Calculated properties

We ran rev-vdW-DF2//r²SCAN+rVV10 on the reaction C4H11O3Si* → C4H9* + H2O3Si* at a full inhibitor layer of butyltrihydroxysilane (bound by Si(nBu)(OH)3 → SiC4H11O3* + ½ H2; 5.4 per nm²) on pristine Cu(111) (1.48 nm² supercell) (remark: r2SCAN+rVV10 missed its lab check on layers' densities and losses; the reference surface relaxed to a lower form) and found that its activation barrier is 2.89 eV.

When tricarbonyl(trimethylenemethane)ruthenium adsorbed on a full inhibitor layer of diethyl sulfide (bound by Et2S → C2H5S* + C2H5*; 2.5 per nm²), less one molecule per cell, on pristine Ru(0001) (1.57 nm² supercell) is calculated with r²SCAN+rVV10 (remark: not checked against measurements; the inhibitors move aside, over an unknown barrier), the molecular adsorption energy (negative if bound) is -3.70 eV.